At the DFT-r2SCAN level, monoclinic N5Zr6 in C2/m shows an electrical resistivity due to phonon scattering at 300 K in the direction of highest conductivity, calculated with r²SCAN of 38.21 μΩ-cm, a resistivity ratio of the least conductive to the most conductive direction at the r2SCAN level of 1.42, a ρph(77 K) from Ziman's formula with r2SCAN of 3.61 μΩ-cm, a temperature coefficient of the phonon-limited resistivity at 300 K in r2SCAN of 0.439 % per K, a Drude relaxation time at 300 K (r2SCAN) of 7.9 fs and an intraband plasma energy at the r2SCAN level of 3.82 eV.
According to DFT-r2SCAN, the (111) surface of Ca3TeO6 in P21/c has a γ_surf of 1.41 J/m2.
At the DFT-HSE06 level, SrCo6O11 in P63/mmc shows a computed smallest direct band-gap energy Eg,dir of 1.88 eV.
At the r²SCAN+rVV10 level, tetragonal CaMg4Zn2 in P4_2/mnm shows a computed energy band gap of 0.00 eV.
At the r²SCAN+rVV10 level, orthorhombic BeCd3S4 in Pmn2_1 shows a density ρ of 4.52 g/cm³, an energy relative to competing phases of 19 meV atom⁻¹ and a cohesive energy (E_coh) of 3.40 eV atom⁻¹.
At the DFT-HSE06 level, orthorhombic Cu2Te2Y7 in Imm2 (remark: the magnetic order is undecided) shows a highest magnetic moment on any atom of 0.13 Bohr magnetons, a saturation magnetization of 0.00 T and an energy of the lowest non-ferromagnetic order relative to the ferromagnetic state of 0.0 meV per magnetic atom.
At the DFT-r2SCAN level, Hf2ZrInN in Cmcm shows an E_f of -1.01 eV atom⁻¹.
At the DFT-r2SCAN level, the orthorhombic CrHfSi(210) surface in Pnma shows an E_vac − EF of 4.45 eV.
According to DFT-r2SCAN, cubic Ge2Ni6Y3 in Im-3m has a spin polarization P of the electric current (P < 0 for minority spin) of 0.00 %, a lowest plasma frequency ωp along any direction of 1.34 eV, an ωp (maximum over directions) of 1.34 eV, a ρ0λ of 63.8 10⁻¹⁶ Ω m², a minimum ρλ over the transport axes of 63.8 10⁻¹⁶ Ω m² and a product of bulk resistivity and mean free path along the least favourable axis of 63.8 10⁻¹⁶ Ω m².
At the DFT-HSE06 level, monoclinic DyO6RuSr2 in C2/m (remark: 4f levels left out) shows a computed energy band gap of 2.37 eV.
According to DFT-r2SCAN, triclinic Fe3Li4Mn3Nb2O16 in P1 has a highest magnetic moment on any atom of 3.85 Bohr magnetons, a saturation magnetization of 0.04 T and an energy of the lowest non-ferromagnetic order relative to the ferromagnetic state of -67 meV per magnetic atom.
According to G0W0 with spin-orbit coupling, rhombohedral GaPSZn in R3m has a computed energy band gap of 3.00 eV.
At the DFT-r2SCAN level, tetragonal InRu2Ta in P4/mmm shows an E_f of -0.41 eV atom⁻¹.
At the DFT-r2SCAN level, tetragonal Ba2Ge2MnO7 in P-42_1m shows an elongation ratio of the Wulff shape of 1, a flatness of the equilibrium crystal shape of 1.27, a surface area fraction of the dominant form on the equilibrium crystal shape of 39 %, a ⟨γ⟩_Wulff of 0.87 J/m2, an E_form (5 nm NP) of -2.307 eV atom⁻¹ and a sphericity of the Wulff shape of 0.95.
According to DFT-r2SCAN, Zr3C2 in R-3m has a shear modulus of 68 GPa and a Young's modulus of 177 GPa.
According to DFT-r2SCAN, AgSc5S8 in F-43m has an E_f of -1.95 eV atom⁻¹.